Computed values

Ir5CoMg2B2 in P4/mbm, no. 127 | r2SCAN | relative change in cell parameter a (%) for a relative volume change of 1%: 0.36 | percent change in lattice parameter c per 1% change in volume: 0.28
Zr3TiO8 in I-42m | r2SCAN | relative change in cell parameter a (%) for a relative volume change of 1%: 0.26 | percent change in lattice parameter c per 1% change in volume: 0.48
TiBaSe3 in P63/mmc, no. 194 | r2SCAN+rVV10 | relative change in cell parameter a (%) for a relative volume change of 1%: 0.35 | percent change in lattice parameter c per 1% change in volume: 0.31
Sn3AuBa in I4mm, no. 107 | r2SCAN | relative change in cell parameter a (%) for a relative volume change of 1%: 0.33 | percent change in lattice parameter c per 1% change in volume: 0.35
TmRbO2 in R-3m, no. 166 | r2SCAN | relative change in cell parameter a (%) for a relative volume change of 1%: 0.29 | percent change in lattice parameter c per 1% change in volume: 0.41
Ga3Co2Ca in Cmcm, no. 63 | r2SCAN | relative change in cell parameter a (%) for a relative volume change of 1%: 0.49 | per cent change in b-axis length for a unit-cell volume change of 1 per cent: 0.29 | percent change in lattice parameter c per 1% change in volume: 0.22
CoSrSbO5 in C2/c, no. 15 | r2SCAN+U | relative change in cell parameter a (%) for a relative volume change of 1%: 0.63 | per cent change in b-axis length for a unit-cell volume change of 1 per cent: 0.16 | percent change in lattice parameter c per 1% change in volume: 0.42
Ba2PO3N in Pnma | r2SCAN | relative change in cell parameter a (%) for a relative volume change of 1%: 0.26 | per cent change in b-axis length for a unit-cell volume change of 1 per cent: 0.37 | percent change in lattice parameter c per 1% change in volume: 0.37
Ta2CoO6 in P42/mnm, no. 136 | r2SCAN+U | relative change in cell parameter a (%) for a relative volume change of 1%: 0.39 | percent change in lattice parameter c per 1% change in volume: 0.23
PdBaF4 in I4/mcm, no. 140 | r2SCAN | relative change in cell parameter a (%) for a relative volume change of 1%: 0.36 | percent change in lattice parameter c per 1% change in volume: 0.27
GaMg2AgSe4 in I-42m, no. 121 | r2SCAN+rVV10 | relative change in cell parameter a (%) for a relative volume change of 1%: 0.28 | percent change in lattice parameter c per 1% change in volume: 0.44
alpha-Sr3P2O8 in R-3m, no. 166 | r2SCAN | relative change in cell parameter a (%) for a relative volume change of 1%: 0.36 | percent change in lattice parameter c per 1% change in volume: 0.29
ZnBa2Si2O7 in C2/c, no. 15 | r2SCAN | relative change in cell parameter a (%) for a relative volume change of 1%: 0.27 | per cent change in b-axis length for a unit-cell volume change of 1 per cent: 0.39 | percent change in lattice parameter c per 1% change in volume: 0.27
FeNi8 in I4/mmm | r2SCAN | relative change in cell parameter a (%) for a relative volume change of 1%: 0.33 | percent change in lattice parameter c per 1% change in volume: 0.33
CrCoPt2 in P4/mmm | r2SCAN | relative change in cell parameter a (%) for a relative volume change of 1%: 0.35 | percent change in lattice parameter c per 1% change in volume: 0.31
MoO(PO4) in P4/n | r2SCAN+U+rVV10 | relative change in cell parameter a (%) for a relative volume change of 1%: 0.14 | percent change in lattice parameter c per 1% change in volume: 0.71
CaMnTeO6 in P312 | r2SCAN+U | relative change in cell parameter a (%) for a relative volume change of 1%: 0.17 | percent change in lattice parameter c per 1% change in volume: 0.65
Ba3Ru2O9 in R-3c | r2SCAN | relative change in cell parameter a (%) for a relative volume change of 1%: 0.27 | percent change in lattice parameter c per 1% change in volume: 0.47
tetragonal NbLaO4 | r2SCAN | relative change in cell parameter a (%) for a relative volume change of 1%: 0.26 | percent change in lattice parameter c per 1% change in volume: 0.47
Ru7Co in P-6m2, no. 187 | r2SCAN | relative change in cell parameter a (%) for a relative volume change of 1%: 0.35 | percent change in lattice parameter c per 1% change in volume: 0.29
ScMnSi in P-62m | r2SCAN | relative change in cell parameter a (%) for a relative volume change of 1%: 0.37 | percent change in lattice parameter c per 1% change in volume: 0.27
CdCl2-type CdBr2 in R-3m, no. 166 | r2SCAN+rVV10 | relative change in cell parameter a (%) for a relative volume change of 1%: 0.17 | percent change in lattice parameter c per 1% change in volume: 0.67
wurtzite-derived Mg2SbN3 | r2SCAN | relative change in cell parameter a (%) for a relative volume change of 1%: 0.29 | per cent change in b-axis length for a unit-cell volume change of 1 per cent: 0.33 | percent change in lattice parameter c per 1% change in volume: 0.39
MnP-type FeAs in Pnma, no. 62 | r2SCAN | relative change in cell parameter a (%) for a relative volume change of 1%: 0.24 | per cent change in b-axis length for a unit-cell volume change of 1 per cent: 0.44 | percent change in lattice parameter c per 1% change in volume: 0.32